Simulation summary

initially bare rutile TiO2(110), after adsorbing 0.9 HCl per nm², 1.15 nm² cell
functional: r2SCAN+rVV10
remark: sensitive to the slab's thickness
highest occupied level of the slab's upper half (relative to vacuum): -8.03 eV
lowest unoccupied level of the slab's upper half (relative to vacuum): -5.37 eV

Σ13 (320)/[001] symmetric tilt CSL boundary in an fcc Cu bicrystal
functional: RPBE
remark: the same calculation in r2SCAN missed its lab check
grain boundary energy: 0.687 J/m²

SiHF<sub>2</sub> on the (0001) surface of ruthenium
functional: r2SCAN+rVV10//rev-vdW-DF2
remark: the same calculation in rev-vdW-DF2 missed its lab check
formation energy (against HF(g), SiH4(g) and H2(g)): -4.85 eV

gaseous IrMeCl3⁺, singlet, cation of: trichloro(methyl)iridium
functional: PBE0-D3(BJ)//ωB97X-D3(BJ)
electronic energy of the triplet relative to the singlet: 0.32 eV

gaseous AuF2, name: gold difluoride
functional: ωB97X-D3(BJ)
Hirshfeld charge on the Au atom: 0.60 e
Hirshfeld charge on each F atom: -0.30 e
Hirshfeld spin population on the Au atom: 0.69
Hirshfeld spin population on each F atom: 0.15

(0001) face of beta-Si<sub>3</sub>N<sub>4</sub> carrying 6.0 NH<sub>2</sub> sites and 6.0 NH sites per nm², band of the scissor of NH2 bonded to Hf and Si (the higher in wavenumber of 2 such; one mode per cell) at the reacting site after the step N-H* + Hf(OMe)4 → N-Hf(OMe)3* + MeOH, cell covering 1.5 square nanometres
functional: PBEsol
remark: not checked against measurements; the product may have lower forms; rough, from few k-points
infrared intensity (per cell, summed over both in-plane directions): 14 km/mol

aqueous cleavage of the Si-O bond of Si(CH3)(OH)2-OSiH3 (a cluster model of a low-k organosilicate) by water (helped by NH4⁺), 3 additional explicit water molecules, 1 M etchant, associative mechanism
functional: r2SCAN-D4/SMD//B3LYP-D4
remark: this method missed its lab check
Gibbs energy barrier at 25 °C (largest rise from the reactants or any minimum reached first): 94.2 kJ/mol
log10 of the Eyring rate per bond in s⁻¹ (25 °C, 1 mol/L of etchant): -3.7

reaction SiN(C(CH3)(NCH(CH3)2))(CH(CH3)2)* → iPr-amd* + Si* on Co/Si-terminated CoSi(100), iPr-amd: N,N'-diisopropylacetamidinate
functional: RPBE//rev-vdW-DF2
remark: no saddle, as the path falls straight to the products
energy of the proposed path's top above the adsorbed reactant: 0.51 eV

fluorinated monoclinic ZrO2(-111), with 18.0 F per nm², ligand transfer F* + AlCl3 → Cl* + AlFCl2, which hands Cl to a top Zr atom (originally bonded to 5 F and 3 O), 1.33 nm² cell
functional: RPBE//r2SCAN+rVV10
remark: not checked against measurements; the starting site has a lower form; the surface is metastable, as it has a lower form
adsorption energy before reaction (negative if bound): 0.21 eV
reaction energy (from the separated reactants to the separated products): 0.33 eV
reaction energy (from the separated reactants to the adsorbed products, before desorption): 1.13 eV
desorption energy of the gaseous product: -0.79 eV

cubic scandium(III) oxide in Ia-3
functional: optB88-vdW//rev-vdW-DF2
remark: not checked against measurements
harmonic enthalpy of formation at 298 K (from solid Sc and O2 gas at 1 bar): -3.840 eV/atom

gas-phase ion-pair formation e⁻ + SnH3(NHMe) → SnH2(NHMe)⁺ + H⁻ + e⁻
functional: CCSD(T)//ωB97X-D3(BJ)
remark: not checked against measurements
thermochemical threshold energy at 0 K: 9.05 eV

pair of neutral Mg and Sc atoms in vacuum, unrestricted formalism, lowest electronic state obtained
functional: scalar-relativistic r2SCAN
net number of unpaired spins (0.15 Å apart): 3
net number of unpaired spins (0.2 Å apart): 1
net number of unpaired spins (0.25 Å apart): 1
net number of unpaired spins (0.3 Å apart): 1
net number of unpaired spins (0.35 Å apart): 1
net number of unpaired spins (0.4 Å apart): 1

SnPtSr in Pnma, geometry optimized at the r²SCAN level, axis convention b < a < c
functional: LAK
product ρλ of resistivity and mean free path (constant mean free path, along a): 31.7 ×10⁻¹⁶ Ω m²
product ρλ of resistivity and mean free path (constant mean free path, along b): 19.8 ×10⁻¹⁶ Ω m²
product ρλ of resistivity and mean free path (constant mean free path, along c): 22.5 ×10⁻¹⁶ Ω m²
product ρλ of resistivity and mean free path (constant mean free path, from the conductivity's mean over directions): 23.7 ×10⁻¹⁶ Ω m²

gas-phase dissociative ionization e⁻ + PH(tBu) → P(tBu) + H⁺ + 2 e⁻
functional: CCSD(T)//ωB97X-D3(BJ)
remark: not checked against measurements
thermochemical threshold energy at 0 K: 16.81 eV

SiMe2Cl2 adsorbed on bare α-Al2O3(0001), coverage 0.73 per nm², reacted: split into SiC2H6Cl (on O) and Cl (on Al), 1 Si-Cl bond opened
functional: HSE06-D3//r2SCAN+rVV10
remark: not checked against measurements; other products may be lower
reactive adsorption energy from the gas (negative if exothermic): -2.34 eV

gaseous MoF2(NH2), name: amidodifluoromolybdenum
functional: B2GP-PLYP-D3(BJ)//ωB97X-D3(BJ)
remark: the doublet is spin-contaminated, so the true gap may differ much
electronic energy of the doublet relative to the quartet: 0.60 eV